Calculated properties

crystal, symmetry, functional, remark, share of the Fermi surface area (open sheets) [%], share of the Fermi surface area (closed electron pockets) [%]
Ca-Ag compound CaAg2, "Imma, #74", r2SCAN, not checked against measurements, 96, 4
niobium boride (Nb3B4), "Immm, #71", r2SCAN, not checked against measurements, 81, 20